compound & space group & method & lattice parameter a [angstrom] & unit-cell edge length b [angstrom] & lattice parameter c [angstrom] & density ρ [g/cm3] & ⟨d_NN⟩ [angstrom] & smallest first-neighbour distance of gallium [angstrom] \\
\hline
ordered In0.5Ga0.5N & Pmn21, No. 31 & PBE & 3.387 & 5.946 & 5.480 & 6.398 & 2.014 & 1.949 \\